Computed values

| Compound | Symmetry | Case | Theory | Result |
|---|---|---|---|---|
| L12 Pd3Sn | Pm-3m | Ru substituting for Sn, 1 in 8 | r²SCAN | substitution energy E_sub 3.02 eV |
| Bi2TiZr6 | #189 | point defect Hf_Zr (14-fold site), doped with 5.56% hafnium | r²SCAN | N(E) within ~0.4 eV of E_F 0.745 states/eV per atom |